Computed values

| formula | space group | theory | remark | highest Γ-point phonon frequency [cm-1] |
|---|---|---|---|---|
| TiTaWAl | P4mm | PET-OMAD-S (machine-learned potential) | without LO-TO splitting | 310 |
| Y2Rh2In | Immm | SevenNet-l3i5 (machine-learned potential) | without LO-TO splitting | 219 |